DFT results

Ga2O3 (space group R3m, No. 160)
functional: r2SCAN+rVV10
lowest optical vibration: 131 cm⁻¹
highest vibration at Γ, with the longitudinal shift: 810 cm⁻¹
total width of the hyperbolic ranges: 442 cm⁻¹

Ti2O3(C2O4) (space group C2/m)
functional: r2SCAN+D4
lowest optical vibration: 146 cm⁻¹
highest vibration at Γ, with the longitudinal shift: 1801 cm⁻¹
total width of the hyperbolic ranges: 750 cm⁻¹
lowest polar vibration: 146 cm⁻¹

Te3O8 (space group C2, No. 5)
functional: r2SCAN+rVV10
lowest optical vibration: 127 cm⁻¹
highest vibration at Γ, with the longitudinal shift: 842 cm⁻¹
total width of the hyperbolic ranges: 407 cm⁻¹

MgTlSb (space group P4/nmm, No. 129)
functional: r2SCAN+rVV10
lowest optical vibration: 39 cm⁻¹
highest vibration at Γ, with the longitudinal shift: 246 cm⁻¹

TaO2(ClO2) (space group P2_1, No. 4)
functional: r2SCAN+rVV10
lowest optical vibration: 49 cm⁻¹
highest vibration at Γ, with the longitudinal shift: 878 cm⁻¹
total width of the hyperbolic ranges: 563 cm⁻¹
lowest polar vibration: 49 cm⁻¹

CsCuCd2Te3 (space group Ama2, No. 40)
functional: r2SCAN+rVV10
lowest optical vibration: 21 cm⁻¹
highest vibration at Γ, with the longitudinal shift: 191 cm⁻¹
frequency of Cs in step with its own copies: 33 cm⁻¹

BiTe2O5Cl (space group P4/mmm, No. 123)
functional: r2SCAN+rVV10
lowest optical vibration: -105 cm⁻¹
highest vibration at Γ, with the longitudinal shift: 625 cm⁻¹

Li2V8Au3H7 (space group I-4m2)
functional: r²SCAN
lowest optical vibration: 37 cm⁻¹
highest vibration at Γ, without the longitudinal shift: 1580 cm⁻¹
frequency of H in step with its own copies: 1282 cm⁻¹

BaNbO2N (space group Pmc21)
functional: r2SCAN+rVV10
lowest optical vibration: 93 cm⁻¹
highest vibration at Γ, with the longitudinal shift: 974 cm⁻¹

MgBe2Cl6 (space group C2/m, No. 12)
functional: r2SCAN+rVV10
lowest optical vibration: 77 cm⁻¹
highest vibration at Γ, with the longitudinal shift: 680 cm⁻¹
total width of the hyperbolic ranges: 301 cm⁻¹
lowest polar vibration: 103 cm⁻¹

ScC2N3Te (space group Pmma, No. 51)
functional: r2SCAN+rVV10
lowest optical vibration: 38 cm⁻¹
highest vibration at Γ, with the longitudinal shift: 2327 cm⁻¹
total width of the hyperbolic ranges: 195 cm⁻¹
lowest polar vibration: 65 cm⁻¹

KF2 (space group C2/m)
functional: r2SCAN+rVV10
lowest optical vibration: 105 cm⁻¹
highest vibration at Γ, with the longitudinal shift: 598 cm⁻¹
total width of the hyperbolic ranges: 312 cm⁻¹

HgB2S4 (space group P-1)
functional: r2SCAN+rVV10
lowest optical vibration: 51 cm⁻¹
total width of the hyperbolic ranges: 114 cm⁻¹

SrS3O10 (space group P1, No. 1)
functional: r2SCAN+rVV10
lowest optical vibration: 66 cm⁻¹
highest vibration at Γ, with the longitudinal shift: 1450 cm⁻¹
total width of the hyperbolic ranges: 490 cm⁻¹
lowest polar vibration: 66 cm⁻¹

Sr3Ru(CN)4 (space group P-1)
functional: r2SCAN+rVV10
lowest optical vibration: 43 cm⁻¹
highest vibration at Γ, with the longitudinal shift: 1909 cm⁻¹
total width of the hyperbolic ranges: 308 cm⁻¹
lowest polar vibration: 43 cm⁻¹

VO2(ClO2) (space group P2_1, No. 4)
functional: r2SCAN+rVV10
lowest optical vibration: 86 cm⁻¹
highest vibration at Γ, with the longitudinal shift: 1041 cm⁻¹
total width of the hyperbolic ranges: 538 cm⁻¹
lowest polar vibration: 86 cm⁻¹